Simulation summary

| crystal | space group | theory | binding energy of the lowest singlet exciton by the Bethe-Salpeter equation [eV] | height of the first bright exciton above the lowest singlet [meV] | separation of the lowest singlet from the first that isn't dark [meV] | total oscillator strength of the first bright exciton [per nm³] | best-polarised oscillator strength of the first bright exciton [per nm³] |
|---|---|---|---|---|---|---|---|
| Li3SeF | Pm-3m | the Bethe-Salpeter equation (on r2SCAN's bands) | 0.402 | 0.000 | 0.000 | 26.47 | 26.5 |